DFT results

* h-BN (No. 194), nitrogen antisite on the boron site next to an oxygen-for-nitrogen substitution, at the measured lattice, charge 0, Cs symmetry, atom: the defect's O, with 2 B as neighbours: DFT-r2SCAN bond angle B-O-B 123 degrees